First-principles data

- AlNaGe (P4/nmm), (100) surface, terminated by a half-occupied layer of AlNaGe, with AlNaGe beneath: r2SCAN outer atoms move out from slab middle (Na) -0.13 Å, outer atoms move out from slab middle (Al) -0.22 Å, outer atoms move out from slab middle (Ge) -0.05 Å